sapphire (Al$_2$O$_3$), chlorine–oxygen defect pair (Cl$_\text{O}$–O$_\text{i}$), charge 0, spin 1/2, about C1 symmetry, nucleus: Cl with 4 Al at 2.16 to 2.31 Å, part of the defect, 3.12 Å from the atom with the most spin by r²SCAN on HSE06 geometries (remark: this charge is never the stable one) -> C$_Q$(³⁵Cl) 12.9 MHz, Voronoi spin population of the atom -0.003 electrons
monoclinic ZrO$_2$, carbon–chlorine defect pair (CO–ClO), charge 0, spin 1/2, on the O site with 4 Zr at a mean 2.21 Å and the O site with 3 Zr at a mean 2.09 Å, about C1 symmetry, nucleus: Cl with 3 Zr at 2.43 to 2.58 Å, 1 C at 2.49 Å and 3 O at 2.67 to 2.78 Å, part of the defect, 2.49 Å from the atom with the most spin by PBEsol on HSE06 geometries (remark: this charge is never the stable one) -> C$_Q$(³⁵Cl) 13.7 MHz, Voronoi spin population of the atom 0.107 electrons